Computed values

[r2SCAN meta-GGA] benitoite-type BaSi4O9, Be_Si (4-fold site), sublattice concentration 1/8: energy of substitution = 5.4 eV
[HSE06 hybrid DFT] CdHg3Se4 (I-42m, tetragonal), Zn_Cd, sublattice concentration 1/4 (remark: doubtful: it includes the strain energy of another functional's geometry): energy of substitution = -0.1 eV